Formula, Space group, Case, Theory, Remark, Result
BuSH adsorbed on bare Cu2O(111), -, "non-dissociative adsorption, θ = 0.81 nm⁻²", r2SCAN+rVV10, -, "net Bader charge of the adsorbate 0.14 e; adsorption-induced change in vacuum level, ΔE_vac -0.83 eV"
4H-silicon carbide, P63mc, "silicon monovacancy (V_Si), 4H phase, silicon k position, net charge +2 on the defect", r2SCAN meta-GGA, "rough, as its electronic state depends on the k-points; a lower structure may have been missed; this charge state may not be the stable one", d(vac–C) for the 3 C atoms closest to the vacancy 2.09 Å; separation between the vacancy and its 4th closest C atom 2.14 Å
TiN(100) (clean surface), -, "bis(ethylbenzene)molybdenum adsorbed on a full inhibitor layer of ethanol (bound by EtOH → C2H5O* + ½ H2; 6.7 per nm²), 1.78 nm² slab cell, gas phase at 10 Pa", transition-state theory on rev-vdW-DF2//r2SCAN+rVV10, not checked against measurements; its electronic state is in doubt; with estimated vibrations, "log10 θ_mol,eq (fractional, non-reactive) at 250 °C -9.6"
second transition state in the aqueous cleavage of the Si-O bond of Si(NH2)2(OH)-OSiH3 (a cluster model of silicon oxynitride) by acid hydrolysis with H3O⁺, -, "3 further explicit waters, etchant at 1 mol/L, associative path; at this point: H transfer", B3LYP-D4/C-PCM, -, silicon–oxygen separation along the bond to the leaving group 1.653 Å; unsigned wavenumber of the imaginary mode 554 1/cm
the gas-phase ion-pair formation e⁻ + CF2ClI → CF2Cl⁺ + I⁻ + e⁻, -, -, ωB97M-V//ωB97X-D3(BJ), not checked against measurements, thermodynamic energy threshold E_thr at 0 K 7.50 eV
"Cl at the Σ11 STGB (boundary plane (113), tilt axis [1-10]) in fcc Cu", -, areal solute density 1.18 atoms/nm², RPBE, the same calculation in r2SCAN missed its lab check, "min. E_seg, E(most stable segregation site) − E(most stable site in bulk Cu) -0.42 eV"
bixbyite In2O3, Ia-3, "interstitial F next to interstitial H, charge 0, atom: In with 5 O at 2.11 to 2.21 Å and 1 F at 2.14 Å, 2.1 Å from the defect", HSE06 ΔSCF on r2SCAN geometries, "such values missed their lab check, which had only other elements", In 3d binding energy shift with respect to the corresponding site in the pristine bulk 0.09 eV; In 3d BE shift referenced to the mean over In sites in the pristine host 0.11 eV
aqueous HCl, -, singlet, ωB97M-V/SMD//B3LYP-D4 with no outer waters, -, energy of the highest occupied molecular orbital -11.769 eV; LUMO energy (may be a diffuse state) 1.449 eV; ΔE_solv (continuum model) -6.5 kJ mol⁻¹; molecular dipole moment 1.48 D
scission of surface-bound CCHCHCHCHC into surface-bound CHCHCHC and CHC on Mo(110), -, -, harmonic transition-state theory on r2SCAN+rVV10//rev-vdW-DF2, the same calculation in rev-vdW-DF2 missed its lab check on barriers, "log10(k_1/s⁻¹), forward step, T = 200 °C 8.6; log10(k_1/s⁻¹), forward step, T = 300 °C 9.4; log10(k_1/s⁻¹), forward step, T = 400 °C 10.0; log10 k_b (s⁻¹ per site, unit coverages) at 300 °C -0.4"
"P42/nmc tetragonal ZrO2, Be on 9.38% of cation sites, compensating O vacancies on 4.69% of O sites", -, "0 GPa, Zr29Be3O61 quasirandom supercell, single configuration", DFT-LDA, "the same calculation in r2SCAN+rVV10 missed its lab check; a more distorted form of the stress-free polar phase is lower; the tetragonal cell is distorted, and is tetragonal only on average", E − E_Pca2_1 -114.3 meV per formula unit
Ni2Si (dinickel silicide), Pnma, Ni interstitial (Ni_i), PBEsol + transition-state theory with r2SCAN vibrations, the same calculation in r2SCAN missed its lab check on diffusion in compounds, log10 of the defect diffusion coefficient along the a axis in cm²/s at 300 °C -5.3
NiTaB2, Pnma, "after r2SCAN structural relaxation, unit cell with b < a < c", r2SCAN + Boltzmann transport with a constant mean free path, not checked against measurements, "transverse orbital magnetoresistance ratio averaged over three axes for field times mean free path of 100 T nm 1.9 %; transverse orbital magnetoresistance ratio averaged over three axes for field times mean free path of 1000 T nm 37 %; longitudinal Lorentz-force magnetoresistance Δρ/ρ_0 (three-axis mean, B × mean free path = 100 T nm) 0.68 %; longitudinal Lorentz-force magnetoresistance Δρ/ρ_0 (three-axis mean, B × mean free path = 1000 T nm) 14 %"
amorphous In-Zn oxide (In:Zn = 5:1), -, "O atom (bonded to 2 In and 2 Zn at 1.95 to 2.16 Å), defect-free, quenched sample 2", HSE06 on r2SCAN geometries, such values missed their lab check; a learned potential made the glass, oxygen-17 quadrupolar coupling C_Q -3.72 MHz
amorphous SiO2 film surface with an areal OH density of 4.1/nm², -, "(cyclopentadienyl)tris(dimethylamido)hafnium adsorbed on a full inhibitor layer of 2,2,6,6-tetramethyl-3,5-heptanedione (enol) (bound by Hthd + OH* → C11H19O2* + H2O; 1.4 per nm²), simulation cell cross-section 1.45 nm²", transition-state theory on HSE06-D3(BJ)//r2SCAN+rVV10, not checked against measurements; one patch of a glass that a learned potential made; the reference layer relaxed to a lower form; the slab has a lower form; with estimated vibrations, Arrhenius activation energy for molecular desorption (250 °C) 0.81 eV; log10 of the first-order rate constant for molecular desorption in s⁻¹ at 150 °C 9.4; log10 of the first-order rate constant for molecular desorption in s⁻¹ at 250 °C 11.3; log10 of the first-order rate constant for molecular desorption in s⁻¹ at 350 °C 12.5
interstitially incorporated N2 molecule in amorphous indium-gallium oxide (In:Ga molar ratio of 1:1), -, "0 charge state, N2 molecule, neither N coordinated to a metal cation", r2SCAN meta-GGA, a learned potential made the glass, nitrogen–nitrogen bond length 1.094 Å; largest harmonic vibrational wavenumber with only the defect atoms free to move 2388 1/cm; mean atoms-in-molecules (AIM) charge of that nitrogen -0.04 e
2H-WSe2 (space group P63/mmc) with Ta replacing 4.17% of the W atoms (6.7×10²⁰ cm⁻³), -, "bulk layered structure, periodically repeated neutral impurities, r2SCAN+rVV10 lattice of the pure host, spin-orbit coupling not included", HSE06 on r2SCAN+rVV10 geometries, this method missed its lab check, computed bandgap shift of the undoped host with the same number of holes and a uniform compensating background -0.030 eV
the Σ17 (530)[001] symmetric tilt grain boundary in C11b WSi2, -, -, LAK + Landauer transport, "the same calculation in r2SCAN missed its lab check on pure metals' clean boundaries; sensitive to the cell, as the crystal has few channels", area-normalized resistance 8.80 fΩ m²; average electron reflection coefficient 53.2 %; G/A (Landauer) 0.06044 ×10¹⁵ S/m²
"SOCl2 adsorption complex on OH-covered amorphous HfO2, with 6.7 OH groups/nm²", -, "non-dissociative adsorption, θ = 0.84 nm⁻²", HSE06-D3//r2SCAN+rVV10, "not checked against measurements; one small patch, and a learned potential made the glass; at best metastable, as a reacted form is lower in r2SCAN+rVV10", E_ads (negative for stable adsorption) -0.93 eV
amorphous InGaZnO4, -, "O atom (bonded to 2 In, 1 Ga and 1 Zn; 3.89 Å from the defect) at an O vacancy (charge 0; the missing O was bonded to 1 In and 3 Zn; nearest metals In at 1.6 Å, Zn at 1.8 Å, Zn at 2.2 Å, Zn at 2.6 Å and In at 3.2 Å)", r2SCAN meta-GGA, not checked against measurements; a learned potential made the glass; with the core hole its sign may differ, initial-state O 1s core-level binding energy shift relative to the O average in the defect-free film 0.36 eV; change in the atom's initial-state O 1s binding energy on introducing the defect 0.15 eV
a-InGaZnO (In:Ga:Zn = 2:1:1), -, "O atom (bonded to 2 In and 1 Zn; 3.52 Å from the defect) at interstitial H (charge +1; as a hydroxyl; nearest metals Zn at 2.3 Å, Ga at 2.4 Å, Zn at 2.9 Å, Zn at 3.0 Å and In at 3.0 Å)", r2SCAN meta-GGA, "not checked against measurements; a learned potential made the glass; the structure isn't a minimum in HSE06; without the cell's charged background, about 0.2 eV higher per unit of positive charge; with the core hole its sign may differ", initial-state O 1s core-level binding energy shift relative to the O average in the defect-free film -0.20 eV; change in the atom's initial-state O 1s binding energy on introducing the defect 0.16 eV
W (tungsten), Im-3m, pure shear stress on the (112) plane in the [-1-11] direction, r2SCAN meta-GGA, -, ΔV/V_0 at shear strain γ = 19.2% 1.3 %; ΔV/V_0 at shear strain γ = 21% 1.4 %
near-interface V_N in a SiO2/Si3N4 stack, -, "site in the amorphous Si3N4 film, 4.6 Å off interface 1, CN = 3 (Si)", TASK, one site in one model; the same calculation in HSE06 missed its lab check, effective correlation energy U for defect charge q = -1 -0.11 eV
"aqueous conversion of [Y(C6H4O2)(H2O)7]⁺ (capped square antiprismatic, singlet, ligand bound by 2 phenolic O) to [Y(C6H4O2)(H2O)6]⁺ (dodecahedral, singlet, ligand bound by 2 phenolic O)", -, "balanced by liquid water; ligand, in any protonation state: catecholate", ωB97M-V/SMD//B3LYP-D4 with no outer waters, not checked against measurements, ΔG° at 25 °C -19.9 kJ mol⁻¹
"TiO2(110) (rutile, initially clean) + 7.8 HF(ads) per nm²", -, 1.15 nm^2 surface supercell, r2SCAN+rVV10, "a rebuilt layer, which a real surface needn't reach; sensitive to the slab's thickness", "average Bader charge, before surface modification, on surface Ti atoms that receive 1 added F 2.33 e; final-state mean Bader charge of surface titanium bonded to 1 added F 2.39 e; pre-modification average Ti–O back-bond distance (bonds that remain unbroken) at surface Ti sites that bind 1 added F 1.951 Å; mean Ti–O back-bond length after modification, intact back bonds of surface Ti bonded to 1 added F 1.950 Å"
wurtzite GaN, P63mc, "B on Ga's site next to interstitial N, charge +1, spin 1, about Cs symmetry, nucleus: N with 1 N at 1.27 Å and 2 Ga at 1.96 Å, part of the defect, 1.27 Å from the atom with the most spin", DD-PBE0 on HSE06 geometries, -, isotropic hyperfine parameter A_iso of ¹⁴N 9.97 MHz; dipolar hyperfine coupling T of ¹⁴N (A∥ = A_iso + 2T) 12.2 MHz; e²Qq/h (¹⁴N) 0.97 MHz; atomic spin population (Voronoi partitioning) 0.747 electrons
gaseous AlBrCl2, -, 10 Pa in 100 Pa N2, unimolecular rate theory on CCSD(T)//PBE0-D3(BJ), the same calculation in ωB97M-V missed its lab check on main-group rates, log10 of an upper bound on the total one-step unimolecular decomposition rate in s⁻¹ at 100 °C -43.5; log10 of an upper bound on the total one-step unimolecular decomposition rate in s⁻¹ at 200 °C -31.6; log10 of an upper bound on the total one-step unimolecular decomposition rate in s⁻¹ at 300 °C -24.0; log10 of an upper bound on the total one-step unimolecular decomposition rate in s⁻¹ at 400 °C -18.6
TaC (tantalum carbide), Fm-3m, "Zn diffusion by exchange with a vacancy, substitutional on the C site, paired with V_C", RPBE on r2SCAN geometries, not checked against measurements; activation energies built on it missed their lab check, migration barrier in all three dimensions 2.91 eV; energy of the highest solute–vacancy exchange transition state above the lowest-energy solute–vacancy pair 2.91 eV
"metal-insulator-metal stack (amorphous HfO2, TiN(001) electrodes, O excess of 5.2 atoms/nm²)", -, O atom (bonded to 1 Ti at 1.80 Å and 2 Hf at 2.08 to 2.21 Å; bonded to the added Ti; 3.9 Å into the amorphous HfO2 from the electrode's outer plane) at Ti on Hf's site (2.6 Å into the amorphous HfO2 from the electrode's outer plane) in a stack, PBEsol ΔSCF on r2SCAN geometries, "atoms' shifts narrowly missed their lab check; one small model of the interface; the stack has a lower, rebuilt form; the shift's zero is unsure by a few tenths of an eV", O 1s core-level shift (CLS) referenced to the average binding energy 3 to 5.5 Å from the metal in amorphous HfO2 with the defect absent -0.36 eV; initial-state contribution to the O 1s core-level shift relative to the average line 3 to 5.5 Å from the metal in defect-free amorphous HfO2 0.00 eV; final-state (screening) contribution to the O 1s binding-energy shift with respect to the mean peak position 3–5.5 Å from the metal in amorphous HfO2 without the defect -0.36 eV
"Si(100)-(2×1) with every dimer capped by one NH2 and one H, the NH2 groups aligned on one side of the row", -, "C atom (in C9H24HfN3; bonded to 3 H and C; one of 3 alike) of the adsorbed product of the step N-H* + Hf(NEtMe)4 → N-Hf(NEtMe)3* + HNEtMe, coverage = 0.85/nm2", HSE06 ΔSCF on r2SCAN+rVV10 geometries, not checked against measurements; the product may have lower forms, C 1s BE shift referenced to C attached to 3 H and one C in TEMAHf vapor -0.99 eV
elementary step CH3NH2* → CH3* + NH2* on NiAl(110) with mixed Al/Ni termination, -, -, RPBE//rev-vdW-DF2, -, transition-state energy relative to the adsorbed reactant 2.19 eV; energy of the activated complex relative to the reactant in the gas phase 1.66 eV
α-gallium oxide, R-3c, "Sb substitutional on Ga (Sb_Ga), neutral charge state, isotropic average", r2SCAN + T-matrix and Boltzmann transport, this method missed its lab check, defect concentration at which κ_latt(300 K) is 10% below its defect-free value 6e+19 cm^-3
HCl on Al-terminated theta-phase CuAl2(001) with a preadsorbed oxygen density of 13.7 × 10¹⁴ atoms/cm², -, cell cross-section 1.46 nm^2, rev-vdW-DF2, the surface itself rearranges; the layer rearranges into a lower form than its reference; an adsorbed state may be short-lived; the layer has a lower arrangement that the search missed; may include a further rebuilding of the surface, "d(Cl_ads–Al_surf), shortest 2.62 Å; Cl–H bond length in the adsorbate 1.30 Å"